{"compound": "NbW2S6", "system": "neutral S vacancy (next to 2 Nb and 1 W) in a sheet, 27-atom cell", "method": "r2SCAN meta-GGA", "mean density of states in a window of roughly ±0.4 eV centred on EF [states/eV per atom]": 0.390}
{"compound": "ordered Ba0.5Sr0.5Cl2(101) surface", "space_group": "P4/mmm", "system": "film thickness 16.3 Å", "method": "DFT (PBE)", "remark": "doubtful: it includes the strain energy of another functional's geometry", "surface energy γ [J/m2]": 0.12}
{"compound": "CrB-type CaSi", "space_group": "Cmcm", "system": "(001) surface, 9.7 Å film", "method": "DFT (PBEsol)", "mean nearest-neighbour (NN) spacing [Å]": 2.730, "extent of the slab's atomic coordinates along the surface normal [Å]": 8.188, "shortest interatomic distance d_min [Å]": 2.368}
{"compound": "Li4Cu2AgAl", "space_group": "R-3m", "method": "DFT (PBE)", "remark": "doubtful: it includes the strain energy of another functional's geometry", "formation energy from the elements [eV atom⁻¹]": -0.08}
{"compound": "Cu3Al2", "space_group": "C2/m", "method": "DFT (PBE)", "mean density of states in a window of roughly ±0.2 eV centred on EF [states/eV per atom]": 0.199}
{"compound": "calcite-type GaBO3", "space_group": "R-3c", "system": "neutral B-site vacancy, 40-atom host supercell", "method": "r2SCAN meta-GGA", "mean outward relaxation of the nearest neighbours around the defect [Å]": 0.038, "maximum change in position of a host atom [Å]": 0.041}
{"compound": "NiSi2(111) surface", "space_group": "Fm-3m", "system": "film thickness 9.3 Å", "method": "DFT (PBEsol)", "surface energy γ [J/m2]": 1.22}
{"compound": "ordered YSc0.5In1.5Al0.5Ga0.5N4", "space_group": "Cm", "method": "PET-OMAD-S (machine-learned potential)", "V/N [Å^3/atom]": 11.9}
{"compound": "GeSb2Se2Te2", "space_group": "R3m", "system": "two-dimensional crystal, layer number N = 1", "method": "MS2", "calculated E_gap [eV]": 0.23}
{"compound": "trigonal Te", "space_group": "P3_121", "system": "substitutional As, (0001)-oriented, in-plane biaxial strain of +1.2%, 1 of 27 sites doped", "method": "PBE+D3(BJ)", "cell parameter a [Å]": 4.367, "cell length c [Å]": 5.825, "mean dopant–neighbour distance over the 2 closest atoms [Å]": 2.708, "relative change in volume per atom [%]": -2.046}
{"compound": "RbSrCO3F", "system": "thin (11-20)-oriented layer, roughly 8 Å in thickness, outermost O sites occupied by Se", "method": "LAK", "electron affinity [eV]": 2.22}
{"compound": "Si2C(010) surface", "space_group": "C222_1", "system": "film thickness 3.7 Å", "method": "DFT (PBE)", "mean nearest-neighbour (NN) spacing [Å]": 1.844, "extent of the slab's atomic coordinates along the surface normal [Å]": 2.514, "shortest interatomic distance d_min [Å]": 1.809}
{"compound": "AuZnGa", "system": "thin (10-10)-oriented layer, film thickness ~12 Å, plane indexed on the ordered lattice", "method": "r2SCAN meta-GGA", "calculated E_gap [eV]": 0.00}
{"compound": "PbSiGe2(11-20) surface", "space_group": "P3m1", "system": "film thickness 10.4 Å", "method": "DFT (PBE)", "IP [eV]": 4.51}
{"compound": "half-Heusler ScNiSb", "space_group": "F-43m", "system": "neutral Sc interstitial, 24-atom host supercell, chemical potentials taken from the elemental phases", "method": "PET-OMat-S (machine-learned potential)", "formation enthalpy [eV]": 2.19}
{"compound": "BaZrO3(100) surface", "space_group": "I4/mcm", "system": "film thickness 6.0 Å", "method": "rigid-ion Morse (force field)", "remark": "doubtful", "surface energy γ [J/m2]": 1.93}